Computed values

Ba₃VSe₅ (I4/mcm, tetragonal) was studied in PBEsol+SOC, where its largest atomic spin magnetic moment equals 0.978 μB and its largest magnitude of the atomic orbital moment μ_L equals 0.025 μB. LiLu₂RuO₆ (P2₁/c, monoclinic) was studied in HISS (remark: doubtful: differences from other cells or methods may come from unequal k-meshes, smearings or other settings), where its largest atomic spin magnetic moment equals 1.945 μB. Within PBE0, cubic manganese hexafluorozirconate (-1% biaxial strain in the (001) plane) is found to have a largest atomic spin magnetic moment of 4.459 μB, an energy relative to the unstrained structure of 2.128 meV atom⁻¹ and an average of the two in-plane principal stresses (tension taken as positive) of -2.000 GPa. Within HSE, MoI3 (C2/m) is found to have a largest atomic spin magnetic moment of 2.523 μB. ZnFeP2O7 (P1) was studied in r²SCAN, where its largest atomic spin magnetic moment equals 3.477 μB. Within PBEsol0, SrFe2O6 (P-31m) (remark: not the ground state) is found to have a largest atomic spin magnetic moment of 2.595 μB. Ba₂ErPO₆ (Fm-3m, cubic) (+1.6% uniaxial strain along [110]) was studied in r²SCAN, where its largest atomic spin magnetic moment equals 2.916 μB, its energy relative to the unstrained structure equals -154.4 meV atom⁻¹ and its σ_uniaxial (tensile > 0) equals 3.524 GPa. Sc2V2O7 (C2/m) was studied in GGA-PBEsol, where its largest atomic spin magnetic moment equals 0.770 μB.